Calculated properties

crystal & space group & functional & theoretical band gap [eV] \\
\hline
ZnCoS$_2$ & R3m & HSE06 & 2.55 \\
AuGaO$_2$ & R$\bar{3}$m & evGW0 & 1.28 \\
LuAu2ScSe4 & P21/c & r2SCANh & 2.28 \\
Cu$_3$Sc$_7$Ge$_4$W$_{12}$S$_{42}$ & P1 & HSE06 & 1.67 \\